Compound; Symmetry; Case; Method; Remark; DOS within ~0.4 eV of E_F [states/eV per atom]
δ-SnAu; P6₃/mmc; substitutional Ag impurity at the Au site (Ag_Au), dopant: Ag, 4.17%; r²SCAN+SOC; doubtful; 0.410